[r2SCAN on r2SCAN+rVV10 geometries] non-crystalline MgSiO3, reaction Si-O + HBr → Si-Br + H-O of one molecule with one Si-O bond, lowest obtained in a survey of bonds of the same type (remark: the same calculation in r2SCAN+rVV10 missed its lab check on reaction energies; a learned potential made the glass; the search is unsure in glasses with a metal; the attacked bond doesn't fully break): ΔE_rxn (vs. free molecule + empty glass, negative = favourable) = 0.85 eV
[RPBE//r2SCAN+rVV10] otherwise clean Si(001)-2×1 with one Ge atom at the nearest like top-layer site not bonded to the site, reaction SiH2Cl* → SiHCl* + H* (decomposition of an adsorbed fragment; the group's H moves to a surface Si atom that is three or more bonds from its site, and its Si atom bonds to a surface Ge atom that is two bonds from its site) at the two atoms of one dimer (Si-SiH2Cl and Si-Cl), 2.36 nm² slab cell (remark: not checked against measurements; a bare dimer is flat rather than buckled in some state; the reference surface relaxed to a lower form): E_rxn = 0.06 eV, energy of reaction to the product, lowest-energy site found = -0.84 eV